Y6MgSe8 (space group Fm-3m) by r2SCAN+rVV10 → absorption cross section per particle volume (C_abs/V) for a small sphere immersed in water, 400 to 700 nm 13 μm²/μm³, absorption cross section per particle volume (C_abs/V) for a small sphere immersed in water, 700 to 1350 nm 29 μm²/μm³
Ti₃IrN (space group Imma, No. 74) by r²SCAN → absorption cross section per particle volume (C_abs/V) for a small sphere immersed in water, 400 to 700 nm 12 μm²/μm³, absorption cross section per particle volume (C_abs/V) for a small sphere immersed in water, 700 to 1350 nm 4.5 μm²/μm³